Task: estimate the r2SCAN result for Cs2LiGaAs2 [Pmm2].
Answer: ρ 4.29 g/cc, energy relative to competing phases 87 meV/atom and cohesive energy of the solid 2.53 eV per atom

Task: estimate the r2SCAN result for C15 CaPd2 [No. 227].
Answer: ρ 7.45 g/cc, energy relative to competing phases -79 meV/atom, cohesive energy of the solid 4.14 eV per atom and DOS at E_F 0.55 per eV per atom

Q: What does r2SCAN give for LaMgNiIn3 [No. 63]?
A: The ρ is 6.88 g/cc, the energy relative to competing phases is -19 meV/atom, the cohesive energy of the solid is 3.38 eV per atom and the DOS at E_F is 0.34 per eV per atom.

Q: What does r2SCAN give for Na3H(OH)2 [No. 8]?
A: The ρ is 2.00 g/cc and the cohesive energy of the solid is 3.12 eV per atom.

Q: What does r2SCAN give for Ba2NF [No. 166]?
A: The ρ is 5.56 g/cc, the energy relative to competing phases is -10 meV/atom and the cohesive energy of the solid is 4.39 eV per atom.

Q: What does PBEsol give for HfBi [No. 129]?
A: The ρ is 13.02 g/cc and the DOS at E_F is 0.56 per eV per atom.

Q: What does r2SCAN give for ZnBe2N2 [P-3m1]?
A: The ρ is 4.81 g/cc.

Task: estimate the r2SCAN result for PbGeS3 [No. 14].
Answer: ρ 4.17 g/cc, energy relative to competing phases 61 meV/atom and cohesive energy of the solid 3.60 eV per atom
As measured, PbGeS3 (monoclinic, P21/c) has a density of 5.05 g/cm³.

Task: estimate the r2SCAN result for CsAgBi3 [No. 107].
Answer: ρ 8.11 g/cc, energy relative to competing phases 41 meV/atom, cohesive energy of the solid 2.25 eV per atom and DOS at E_F 0.30 per eV per atom

Q: What does r2SCAN give for Li2GeS2 [No. 11]?
A: The ρ is 2.51 g/cc, the energy relative to competing phases is 39 meV/atom and the cohesive energy of the solid is 3.64 eV per atom.

Q: What does r2SCAN+rVV10 give for Ca2ThSn2As4 [No. 164]?
A: The ρ is 5.92 g/cc, the energy relative to competing phases is -1 meV/atom, the cohesive energy of the solid is 4.39 eV per atom and the DOS at E_F is 0.13 per eV per atom.

Q: What does r2SCAN give for BaNi2Ge [No. 63]?
A: The ρ is 6.51 g/cc, the energy relative to competing phases is 63 meV/atom, the cohesive energy of the solid is 4.15 eV per atom and the DOS at E_F is 0.47 per eV per atom.